First-principles data

* cobalt at the Σ9 (221)[11̄0] symmetric tilt grain boundary in fcc rhodium, Rh substitutional site, 3.6 Å off the boundary plane, 1 solute/0.87 nm²: r²SCAN (remark: this method missed its lab check) segregation energy relative to a substitutional site in bulk Rh (negative = favorable segregation) -0.08 eV
* adsorbate-free Al(111), reacted O3 (split into 3 × O (on Al)), θ = 0.91 nm⁻²: r2SCAN on r2SCAN+rVV10 geometries (remark: other products may be lower) work function of the adsorbate-covered surface 4.01 eV
* 2L BN (parallel, Ab/Bc), under -1% biaxial strain, stacking listed bottom to top, anions in uppercase: HSE06-D3(BJ) on r2SCAN+rVV10 geometries (remark: not checked against measurements) ΔV (top vacuum − bottom vacuum) 103.7 mV
* the gas-phase insertion GeCl4 + SiF2 → GeCl3SiClF2: ωB97M-V//ωB97X-D3(BJ) κ_Eckart (highest TS, 100 °C) 1, κ_Eckart (highest TS, 200 °C) 1, κ_Eckart (highest TS, 300 °C) 1, κ_Eckart (highest TS, 400 °C) 1
* hydroxylated anatase TiO₂(001) slab with 4.7 terminally bound OH per nm² of surface, C atom (in C2F3O2; bonded to 3 F and C) of the adsorbed product of the step OH* + CF3COOH → O2CCF3* + H2O, θ = 0.78 nm⁻²: r2SCAN+rVV10 (remark: the real surface's full reconstruction is left out; the product may have lower forms) minimum bond distance r_min(C–F) 1.33 Å, longest C–F bond 1.34 Å, internuclear distance of the carbon-carbon bond 1.55 Å, height h above the top non-H atom of the adsorbate-free slab 2.0 Å
* Cu (Fm-3m), step along [1-10] on the (110) surface, unreconstructed, one layer high, from the vicinal (7 7 -1) surface with terraces 12.5 Å wide: r2SCAN+rVV10 on rescaled PBEsol geometries (remark: this method missed its lab check; not converged with the slab's thickness or the k-mesh) step energy per repeat unit along the edge 16 meV, step formation energy β per unit length 6.4 meV/Å
* interstitial H in amorphous In-Ga-Zn oxide (In:Ga:Zn = 1:3:6), 154-atom sample no. 6: HISS + transition-state theory with r2SCAN prefactors (remark: a learned potential made the glass; the activation energy is too high, to judge by measurements) Arrhenius activation energy of the defect diffusivity (q = +1, 100–400 °C) 1.07 eV, log10 of the diffusion pre-exponential factor D0 in cm²/s, charge state +1, 100 to 400 °C -0.9
* gas-phase dissociative electron attachment e⁻ + TiCpBr → TiBr⁻ + Cp: r2SCAN-D4//ωB97X-D3(BJ) (remark: not checked against measurements) Eth (thermochemical, 0 K) 3.52 eV
* amorphous HfO2 and amorphous SiO2 between TiN(001) electrodes with 1.7 more O per nm², O atom (bonded to 4 Hf at 2.08 to 2.49 Å; 3.6 Å from the defect's centre; 4.1 Å into the amorphous HfO2 from the electrode's outer plane) at interstitial N (2.1 Å into the amorphous HfO2 from the electrode's outer plane) in a stack: LAK ΔSCF on r2SCAN geometries (remark: atoms' shifts narrowly missed their lab check; one small model of the interface; includes a wider rearrangement of the stack) O 1s CLS vs. the same atom with the defect absent -0.46 eV
* C₂H₄ adsorbed on OH-terminated amorphous SiO₂ (4.1 OH nm⁻²), coverage 0.69 per nm², reacted: 1 of its C on 1 Si, 1 of its C on 1 O, inserted into a surface bond, and in the surface 1 Si-O bond opened: rev-vdW-DF2//r2SCAN+rVV10 (remark: the same calculation in r2SCAN+rVV10 missed its lab check; one small patch, and a learned potential made the glass; the surface is metastable, as it has a lower form; other products may be lower) energy change on reactive adsorption of the gas-phase molecule (negative if exothermic) -0.48 eV
* indium arsenide (P6₃mc, no. 186), I1 stacking fault on (0001): HSE06 on r2SCAN geometries change in electron potential energy across the fault in the direction of the cation face -0.014 eV
* amorphous Ga2O3, O atom (of a hydroxyl; neighbours Ga at 1.88 Å (which has 4 O), Ga at 2.08 Å (5 O); H at 0.977 Å; 0.98 Å from the defect) at interstitial H (charge +1; as a hydroxyl; nearest metals Ga at 2.4 Å, Ga at 2.5 Å, Ga at 2.5 Å, Ga at 2.7 Å and Ga at 2.8 Å): LAK on r2SCAN geometries (remark: such values missed their lab check; a learned potential made the glass) ¹⁷O quadrupolar coupling constant C_Q 6.15 MHz, ηQ 0.73
* Al-terminated D022 Al3Ta(001) with a flat, clean surface, primitive 2D unit cell of the surface: PBEsol with spin–orbit coupling + Boltzmann transport (remark: the same calculation in r2SCAN missed its lab check on pure metals) diffusivity of surface scattering, 1 - p (0 if perfectly specular) 0.053, (ρ_film − ρ0)·t/2 for a thick film with two identical surfaces 5.23 μΩ cm nm, surface diffuseness 1 − p of the unrelaxed structure (0 = fully specular) 0.036, (ρ_film − ρ0)·t/2 for a thick film with two identical, totally diffuse surfaces 98.78 μΩ cm nm
* the reaction CH3CH2CH2C* → CH3CH2CHC* + H* on Al-terminated RuAl(100): optB88-vdW//rev-vdW-DF2 (remark: not checked against measurements) surface reaction energy ΔE, each adsorbate in its own cell 0.05 eV
* an isolated pair of neutral Nb and La atoms, lowest electronic state found, relative to the separate atoms: scalar-relativistic CCSD(T) (remark: not checked against measurements) interaction energy ΔE_int at 1.4 Å 46.27 eV, interaction energy ΔE_int at 1.5 Å 28.33 eV, interaction energy ΔE_int at 1.6 Å 16.48 eV, interaction energy ΔE_int at 1.8 Å 3.666 eV
* a-InGaZnO₄ at a low density of 5.24 g/cm³, Ga atom (bonded to 4 O at 1.80 to 1.91 Å), quenched, defect-free, sample ID 4: r²SCAN (remark: such values missed their lab check; a learned potential made the glass) C_Q(⁷¹Ga) 18.2 MHz, ηQ 0.36